Calculated properties

compound, symmetry, functional, result
ScCoNiB2, I-4m2, r²SCAN, 2p orbital population per B atom (occupied states) 2.7; centroid of the occupied B 2p PDOS (E_F = 0) -3.86 eV
CaNi6Si4, P-6m2, r²SCAN, 400–700 nm absorption cross section per volume of a sphere in water in the small-particle limit 19 μm²/μm³; 700–1350 nm absorption cross section per volume of a sphere in water in the small-particle limit 6.9 μm²/μm³